monoclinic AgCuTe3Ti (C2/m, #12), n-type conduction / HSE06 + spin-orbit coupling / S at carrier concentration 1e+18 cm⁻³ and T = 900 K: 50 uV/K / S at carrier concentration 1e+19 cm⁻³ and T = 900 K: -62 uV/K / S at carrier concentration 1e+20 cm⁻³ and T = 900 K: -248 uV/K / S at carrier concentration 1e+21 cm⁻³ and T = 900 K: -81 uV/K